DFT results

SCAN+rVV10 run on magnesium zinc tin selenide MgZn₂SnSe₄ (No. 121) (remark: doubtful: the cell and its end members may not have kept one structure) finished: energy relative to the composition-weighted average of Zn₃SnSe₄ and Mg₃SnSe₄ in their I-42m forms = 14.89 meV/atom